Simulation summary

formula	system	theory	strain-induced change in total energy [meV per atom]	mean biaxial stress (tension positive) [GPa]
B1 PbSe	(110) in-plane biaxial strain of +1.2%	DFT (r2SCAN)	2.498	1.113
wurtzite BP	(11-20) in-plane biaxial strain of +1.5%	DFT (LDA)	7.154	6.679